Simulation summary

LDA predicts that Sr3PbS4 [P4/mmm] has a m_e* of 0.19 m₀.

r²SCAN predicts that Hg2CdTe3 [I4/mmm] has a V/N of 28.3 Å3/atom.

r2SCAN+D3(BJ) gives SeTe [C2/m] (-2% biaxial strain in the (001) plane) a longest Te–neighbour distance in the first coordination sphere of 2.921 Å and a lattice strain perpendicular to the (001) planes of 2.357 %.

GGA-PBEsol predicts that SrCaBeP2 [Cmc21] has a m_e* of 0.40 m₀.

PET-OMAD-S (machine-learned potential) gives Pt6GeSi2 [Fmmm] a V/N of 15.6 Å3/atom.

r²SCAN gives Li7Nb12N24 [P-1] a lowest zone-center optical phonon frequency (negative if imaginary) of 36.93 cm^-1.

LAK predicts that Ge5Si2 [R3m] has a m_e* of 0.27 m₀.

rev-vdW-DF2 predicts that hafnium triselenide [P21/m] (+2% uniaxial strain along [100], other dimensions held) (remark: doubtful: the gap is so narrow that the bands may be crossed or inverted) has a computed lowest direct bandgap of 0.463 eV.

vdW-DF-cx gives Hf2Zr2CN3 [R-3m] a V/N of 11.9 Å3/atom.

r²SCAN gives Ag2HgGeSeTe3 [Cm] (Cm order with 50% unlike pairs) a length of lattice vector a of 8.877 Å, a cell parameter along the b axis of 8.897 Å, a c lattice constant of 7.589 Å, a density of 6.436 g cm⁻³ and a mean NN distance of 2.590 Å.

r²SCAN gives InGaBi2 [P3m1] (remark: without LO-TO splitting) a top zone-centre optical mode of 176 cm^-1.

HISS predicts that TaV7 [I4/mmm] (at 4 GPa) has a V/N of 13.4 Å3/atom.

r²SCAN gives chalcopyrite copper aluminum disulfide (-1% biaxial strain in the (001) plane) a hole eff. mass (directional harmonic avg.) of 0.869 m₀, a total energy per atom referenced to zero strain of 1.248 meV/atom and a mean in-plane normal stress in the tension-positive convention of -1.023 GPa. Experiment gives unstrained CuAlS2 (I-42d) a hole mass of 1.1 m_e (single crystal, heavy holes, topmost valence band V1, from exciton translation mass 1.0-1.3, exciton reflectivity analysis).

PET-MAD-S 1.6 (machine-learned potential) gives NaIn3 [Pm-3m] (remark: without LO-TO splitting) a top zone-centre optical mode of 185 cm^-1.

r²SCAN predicts that NaCdF3 [R3c] (-1% uniaxial strain along [11-20]) has a strong-absorption onset (α = 10 μm⁻¹) of 5.625 eV, a R(589 nm) of 3.433 %, a refractive index at 589 nm of 1.455, a k (589 nm) of 0.000, a refractive index at 193 nm of 1.617 and a k (193 nm) of 0.260.

GGA-PBEsol gives UCuAs2 [P4/nmm] a V/N of 17.8 Å3/atom.